Simulation summary

With PET-OMat-S+D3(BJ) (machine-learned potential), we obtain for the (100) facet of HfSnO4 (P21/m) (11.3 Å thick) a surface energy per unit area of 1.55 J m⁻².

Calculations on the (111) surface of Au (Im-3m) (8.6 Å film) with PBE+D3(BJ) (remark: doubtful: it includes the strain energy of another functional's geometry) yield a surface energy per unit area of 1.51 J m⁻². In the lab, Au (Fm-3m) shows a mean surface energy of 1.41 J/m² (near melting point).

Calculations on the (110) facet of β-SrSi2 (10.9 Å thick) with MACE-MPA-0 (machine-learned potential) yield a surface energy per unit area of 0.67 J m⁻².

Calculations on the (11-20) surface of ScInN2 (P3m1) (5.3 Å film) with GGA-PBEsol (remark: doubtful: it includes the strain energy of another functional's geometry) yield a surface energy per unit area of 1.58 J m⁻².

Calculations on the (010) surface of GaAl2P3 (Imm2) (17.5 Å film) with PET-OMAD-S (machine-learned potential) yield a surface energy per unit area of 1.05 J m⁻².

With PBE+D3(BJ), we obtain for the (110) surface of MgAgSb (F-43m) (11.4 Å film) (remark: doubtful: it includes the strain energy of another functional's geometry) a surface energy per unit area of 0.98 J m⁻².

With GGA-PBE, we obtain for the (10-10) facet of YAuSn (P63mc) (12.2 Å thick) a surface energy per unit area of 1.22 J m⁻².

Calculations on the (11-20) surface of Ti2C (R-3m) (6.1 Å film) with DFT-LDA (remark: doubtful: it includes the strain energy of another functional's geometry) yield a surface energy per unit area of 3.31 J m⁻².

With GGA-PBE, we obtain for the (11-20) facet of PdZn (R-3m) (4.2 Å thick) (remark: doubtful: it includes the strain energy of another functional's geometry) a surface energy per unit area of 1.16 J m⁻².

With r2SCAN+D3(BJ)-ATM, we obtain for the (11-20) surface of InGaS3 (R3c) (12.7 Å film) (remark: doubtful: it includes the strain energy of another functional's geometry) a surface energy per unit area of 0.28 J m⁻².

With rSCAN, we obtain for the (001) surface of monoclinic ZrO2 (P21/c) (8.0 Å film) (remark: doubtful: it includes the strain energy of another functional's geometry) a surface energy per unit area of 1.49 J m⁻². Experiment gives ZrO2 (monoclinic, P21/c) a mean surface energy of 1.9 J/m² (surface enthalpy, derived from experimental data).

Calculations on the (010) facet of GeSi2N4 (P21/m) (5.9 Å thick) with PET-MAD-S 1.6+D3(BJ) (machine-learned potential) yield a surface energy per unit area of 2.86 J m⁻².

Calculations on the (010) facet of ordered Hf0.5Ti0.5O2 (Pc) (9.4 Å thick) with vdW-DF-cx (remark: doubtful: it includes the strain energy of another functional's geometry) yield a surface energy per unit area of 1.25 J m⁻².

With GGA-PBE, we obtain for the (10-10) surface of RbC8 (P6/mmm) (8.6 Å film) a surface energy per unit area of 2.49 J m⁻².

With GGA-PBE, we obtain for the (001) surface of Ti (Fm-3m) (12.3 Å film) a surface energy per unit area of 1.62 J m⁻². In the lab, Ti (phase not stated) shows a mean surface energy of 1.7 J/m² (high temperature, printed temperature unit doubtful).

With PET-OMat-S (machine-learned potential), we obtain for the (010) facet of ordered Hf0.5Ti0.5Si (Pmc21) (5.1 Å thick) a surface energy per unit area of 2.22 J m⁻².

Calculations on the (110) facet of YSc4N5 (I4/mmm) (4.6 Å thick) with PW91 (remark: doubtful: it includes the strain energy of another functional's geometry) yield a surface energy per unit area of 1.08 J m⁻².

Calculations on the (100) facet of LaTiSi2 (Pmn21) (3.7 Å thick) with GGA-PBEsol yield a surface energy per unit area of 1.34 J m⁻².

Calculations on the (110) surface of half-Heusler NiMnSb (F-43m) (8.2 Å film) with DFT-LDA (remark: doubtful: it includes the strain energy of another functional's geometry) yield a surface energy per unit area of 1.73 J m⁻².

With SCAN, we obtain for the (001) facet of ordered Sn0.5Si0.5O2 (P-421m) (11.9 Å thick) (remark: doubtful: it includes the strain energy of another functional's geometry) a surface energy per unit area of 2.92 J m⁻².

Calculations on the (10-10) facet of cinnabar HgTe (6.8 Å thick) with GGA-PBE yield a surface energy per unit area of 0.18 J m⁻².

With MACE-MPA-0 (machine-learned potential), we obtain for the (11-20) facet of niccolite (NiAs) (5.5 Å thick) a surface energy per unit area of 0.98 J m⁻².

With GGA-PBE, we obtain for the (001) facet of monoclinic HfO2 (10.6 Å thick) a surface energy per unit area of 1.31 J m⁻².

Calculations on the (11-20) facet of ordered Mg0.5Zn0.5O (P3m1) (8.2 Å thick) with GGA-PBEsol yield a surface energy per unit area of 1.24 J m⁻².